Computed values

Zr2Ti4GeAs2 [Amm2] ((001) plane strained biaxially by +3%) was studied in DFT-r2SCAN, where its lattice constant a equals 3.805 Å, its lattice constant b equals 12.67 Å, its lattice constant c equals 6.861 Å, its density equals 5.989 g/cm³, its mean distance to the nearest neighbour equals 2.677 Å and its shortest distance from Ge to its first shell of neighbours equals 2.537 Å.
Within DFT-r2SCAN, IrSi [Pm-3m] (using the CoSi cell parameters) is found to have a mean distance to the nearest neighbour of 2.393 Å and a mean distance from the Ir site to its 8 nearest neighbours of 2.393 Å.
Within rev-vdW-DF2, BaSrBi4O8 [Cm] is found to have an energy of formation of -1.87 eV per atom.
Within DFT-r2SCAN, MgLaYAl [F-43m] is found to have a lattice constant a of 7.567 Å, a density of 4.278 g/cm³ and a mean distance to the nearest neighbour of 3.277 Å.
Within BEEF-vdW, Sb4TeSe3Cl4 [P3m1] is found to have a mean electron mass of 0.29 electron masses.
Hf2FeN [P63/mmc] was studied in DFT-r2SCAN (remark: doubtful), where its orbital moment of the most magnetic element equals 0.052 μB.
Within DFT-r2SCAN, UCu2Ge2 [P4/nmm] (remark: doubtful: it includes the strain energy of another functional's geometry) is found to have an energy of formation of -0.29 eV per atom.
NiRuCu3 [Imm2] was studied in r2SCAN+rVV10, where its density of states within about 0.2 eV of the Fermi level equals 0.880 states/eV per atom.
Within DFT-HSE06, ordered Sr0.75Ca0.25O3 [C2] (under +1.8% shear between [010] and [001]) is found to have a mean electron mass of 1.26 electron masses.
Within DFT-r2SCAN, MgFe2Pd9 [I4/mmm] (I4/mmm ordering, 56% unlike pairs) is found to have a volume of 14.6 Å³ per atom.
Within B1WC, TeSeO4 [Pmm2] (remark: doubtful: it includes the strain energy of another functional's geometry) is found to have an energy relative to the Pmmn order of 6.368 meV/atom.
Within DFT-r2SCAN, AgInGa5 [P4/mmm] ((110) plane strained biaxially by -2.4%) is found to have a strain normal to the (110) plane of 4.213 %.
CsLaZnF6 [P312] was studied in DFT-PBEsol, where its lowest optical phonon at the zone centre (negative if imaginary) equals 30.70 cm⁻¹.
Within DFT-r2SCAN, FrKScAgCl6 [F-43m] is found to have a median energy of the optical transitions of 9.412 eV.
Within MACE-MPA-0 (machine-learned potential), RuO2 [C2/m] ((001) plane strained biaxially by -0.5%) is found to have an energy relative to the unstrained cell of 0.346 meV/atom and a mean in-plane stress, positive in tension of -0.942 GPa.
Ga4Al3P4As3 [R3m] was studied in PET-OMAD-S (machine-learned potential), where its shear modulus (Hill average) equals 40.68 GPa, its Young's modulus (Hill average) equals 103.1 GPa, its elastic constant C11 equals 136.5 GPa, its elastic constant C12 equals 47.06 GPa, its elastic constant C13 equals 37.62 GPa and its elastic constant C33 equals 146.9 GPa.